Calculated properties

With r2SCAN+rVV10, we obtain for the reaction HF(g) → F(surface) + 1/2 H2(g) on clean p(2×2)-reconstructed Si(100) surface with asymmetric (buckled) dimers after uptake of 1.7 F atoms/nm² (1.18 nm² surface cell) (remark: this method missed its lab check on metals) a mean reaction energy (from zero up to this coverage) of -2.05 eV.